First-principles data

When Sn3As2Se5S in P1, triclinic is calculated with PBEsol, the average volume per atom is 27 Å³ per atom.

We ran PBEsol on Ca3Mg2Cu2As4 in P-3m1 and found that its average volume per atom is 21 Å³ per atom.

When ZrCuGaSn in P-1 is calculated with LDA, the electronic density of states near the Fermi level (within about 0.4 eV) is 0.361 states/eV per atom.

When fergusonite lutetium orthotantalate in C2/c, monoclinic is calculated with HSE06, the theoretical Eg is 5.8 eV.

When intermetallic MgScCu2 in P4/mmm, tetragonal is calculated with LDA, the electronic density of states near the Fermi level (within about 0.2 eV) is 0.549 states/eV per atom and the average Fermi velocity is 5.585 10⁵ m/s.

When intermetallic Hf2WAl3 in R-3m, rhombohedral is calculated with optB86b-vdW, the average volume per atom is 17 Å³ per atom.

We ran HSE06 on intermetallic Ru3Al in Fm-3m, cubic and found that its frequency of the lowest Γ-point optical mode (negative values denote imaginary frequencies) is 124.6 cm⁻¹.

When ordered Rb0.5K0.5CdAs in P-3m1, trigonal is calculated with BEEF-vdW, the average volume per atom is 33 Å³ per atom.

We ran r2SCAN+rVV10+SOC on AuAlSe2 (gold aluminum selenide) in Pccm, orthorhombic and found that its heat of formation is -0.6 eV per atom.

We ran optPBE-vdW on ordered SiSbTe0.5Se2.5 in P1, triclinic and found that its electron band mass is 0.15 m_e.

We ran PBEsol on Mg5ZnO6 in P-4m2 (at 6 GPa) and found that its frequency of the lowest Γ-point optical mode (negative values denote imaginary frequencies) is 120.4 cm⁻¹, its orientation-averaged phonon thermal conductivity at 300 K is 22.25 W m⁻¹ K⁻¹, its basal-plane (⊥ c) lattice thermal conductivity at T = 300 K is 21.37 W m⁻¹ K⁻¹, its lattice contribution to the c-axis thermal conductivity at 300 K is 24.02 W m⁻¹ K⁻¹ and its mean phonon thermal conductivity κph at 300 K, excluding phonon-isotope scattering is 23.19 W m⁻¹ K⁻¹.

We ran PBEsol on In2SbBi in I-42d, tetragonal (remark: without LO-TO splitting) and found that its maximum zone-center phonon frequency (no LO-TO splitting) is 169 cm⁻¹.